| Formula | Space group | Functional | Bulk electronic density of states at E_F [states/(eV atom)] |
|---|---|---|---|
| Pt2Al3 | P-3m1 | r²SCAN | 0.167 |